crystal, theory, remark, activation barrier from the adsorbed reactant [eV]
splitting of surface-bound Mo(NH)F2 into surface-bound MoNF2 and one hydrogen adatom on the (001) face of beta-Mo2N terminated by molybdenum and nitrogen, optB88-vdW//rev-vdW-DF2, "the same calculation in rev-vdW-DF2 missed its lab check; the barrier may be too low, as DFT didn't follow the whole path", 1.14